Q: What does LDA (VWN) give for MgCdPb2O4 (P4mm) (at 6 GPa)?
A: The calculated band gap is 1.0 eV.